First-principles data

Calculations on OsO3F2 (P2_1/c) (temperature: 300 K) with r²SCAN+rVV10 yield an upper cut-off frequency enclosing 50% of the integrated spectral thermal conductivity κ(ω) for 100 nm grains of 39 cm⁻¹ and an upper cut-off frequency enclosing 90% of the integrated spectral thermal conductivity κ(ω) for 100 nm grains of 163 cm⁻¹. With HSE06+SOC, we obtain for hole transport in BiAsTe3 (P2_1/m) a maximum power factor divided by relaxation time at 300 K of 18 ×10¹⁰ W/(m K² s), a maximum power factor divided by relaxation time at 600 K of 33 ×10¹⁰ W/(m K² s) and a maximum power factor divided by relaxation time at 900 K of 40 ×10¹⁰ W/(m K² s).